First-principles data

Crystal, Case, Theory, Remark, Result
gaseous CuCp(NCMe), name: (acetonitrile)(cyclopentadienyl)copper, B2GP-PLYP-D3(BJ)//ωB97X-D3(BJ), not checked against measurements, vertical detachment energy of the isomerized anion 2.10 eV
gaseous Co2(CO)8, name: dicobalt octacarbonyl, ωB97M-V//ωB97X-D3(BJ), not checked against measurements; spin-contaminated, E(neutral) − E(anion) at the anion's equilibrium geometry 2.63 eV
gaseous BMe2(Me-amd), "name: (N,N'-dimethylacetamidinato)dimethylborane", B2GP-PLYP-D3(BJ)//ωB97X-D3(BJ), not checked against measurements; the ion is at best metastable, E(neutral) − E(anion) at the anion's equilibrium geometry 0.41 eV